At the DFT (r2SCAN) level, rhombohedral GaIr$_{3}$Ca$_{2}$ (R$\bar{3}$m) shows an energy of formation of -0.59 eV/atom.

At the r2SCANh level, triclinic In$_{8}$Sc$_{5}$Rb$_{5}$O$_{21}$ (P1) shows an energy of formation of -2.36 eV/atom.

According to DFT (r2SCAN), rhombohedral AlAcF$_{6}$ (R$\bar{3}$) has an energy of formation of -4.22 eV/atom.

At the r2SCAN+rVV10 level, monoclinic ZrMg$_{3}$Ca$_{6}$Li$_{2}$S$_{12}$ (Cm) shows an energy of formation of -2.07 eV/atom.

At the HSE06+D3 level, tetragonal AlAgSi$_{2}$As$_{4}$ (I$\bar{4}$) shows an energy of formation of -0.14 eV/atom.

According to DFT (r2SCAN), triclinic Mo$_{2}$RuSc$_{17}$SbO$_{36}$ (P1) has an energy of formation of -3.32 eV/atom.

According to r2SCAN+rVV10, tetragonal Cd$_{10}$P$_{2}$O$_{4}$S$_{9}$F$_{4}$ (I$\bar{4}$) has an energy of formation of -1.40 eV/atom.

According to DFT (r2SCAN), tetragonal Sn$_{2}$CuNi$_{11}$Te$_{4}$ (P4mm) has an energy of formation of -0.14 eV/atom.

At the DFT (r2SCAN) level, orthorhombic HfPbO$_{4}$ (P2$_{1}$2$_{1}$2) shows an energy of formation of -2.35 eV/atom.

According to DFT (r2SCAN), CaMgS2 (R-3m) has an energy of formation of -2.04 eV/atom.

At the r2SCAN+rVV10 level, trigonal Bi$_{4}$Sn$_{3}$Th$_{8}$Sr$_{4}$Sb$_{5}$ (P3m1) shows an energy of formation of -1.00 eV/atom.

At the hybrid DFT (HSE06) level, tetragonal AlGaZnSiAs$_{4}$ (P$\bar{4}$2$_{1}$m) shows an energy of formation of -0.40 eV/atom.

According to DFT (r2SCAN), rhombohedral Hf$_{12}$N$_{13}$ (R$\bar{3}$) has an energy of formation of -1.91 eV/atom.

At the DFT (r2SCAN) level, PbHf24Si7O64 (P-42m) shows an energy of formation of -3.52 eV/atom.

At the vdW-DF3-opt2 level, rhombohedral Ba$_{2}$Pb$_{4}$O$_{2}$H$_{2}$S$_{5}$ (R$\bar{3}$m) shows an energy of formation of -1.23 eV/atom.

At the DFT (r2SCAN) level, tetragonal ZnBa$_{4}$O (P4/nmm) shows an energy of formation of -0.93 eV/atom.

According to DFT (r2SCAN), orthorhombic PdRhBaGe$_{2}$ (F222) has an energy of formation of -0.72 eV/atom.

According to hybrid DFT (HSE06), cubic Ge$_{3}$As$_{4}$ (P$\bar{4}$3m) has an energy of formation of 0.00 eV/atom.

At the DFT (r2SCAN) level, La8Sc3Al4HfO24 (P4/m) shows an energy of formation of -3.65 eV/atom.

At the hybrid DFT (HSE06) level, monoclinic Cd$_{2}$Ag$_{2}$P$_{3}$S$_{9}$ (C2) shows an energy of formation of -0.42 eV/atom.

According to DFT (r2SCAN), hexagonal SnCo$_{2}$Sb (P$\bar{6}$m2) has an energy of formation of 0.01 eV/atom.

At the r2SCAN+rVV10 level, tetragonal Bi$_{32}$Cu$_{24}$ThEuLa$_{22}$ (I$\bar{4}$) shows an energy of formation of -0.77 eV/atom.

According to r2SCAN+rVV10, monoclinic PdCa$_{2}$KSbO$_{6}$ (C2/c) has an energy of formation of -2.12 eV/atom.

According to DFT (r2SCAN), monoclinic RbY$_{3}$C$_{5}$N$_{10}$ (P2$_{1}$/m) has an energy of formation of -0.87 eV/atom.